monoclinic AuAl$_2$Bi$_2$ (C2/c), +1% [001] uniaxial strain / MACE-MPA-0 (machine-learned potential) / strain energy: 0.226 meV/atom / axial stress under uniaxial loading (tensile positive): 0.299 GPa
rhombohedral LiInO$_2$ (R$\bar{3}$m), +1.5% [0001] uniaxial strain, lateral dimensions fixed / LAK / strain energy: 0.796 meV/atom / axial stress under uniaxial loading (tensile positive): 1.916 GPa
monoclinic ordered Ge$_{0.5}$Si$_{0.5}$O$_2$ (C2), (001) plane strained biaxially by +1.6% / SevenNet-l3i5 (machine-learned potential) / strain energy: 1.741 meV/atom / ⟨σ$_∥$⟩ (tension positive): 1.049 GPa
monoclinic ZnV$_2$O$_6$ (C2), (001) plane strained biaxially by +1.5% / GGA-PBE (remark: doubtful: it includes the strain energy of another functional's geometry) / strain energy: -2.489 meV/atom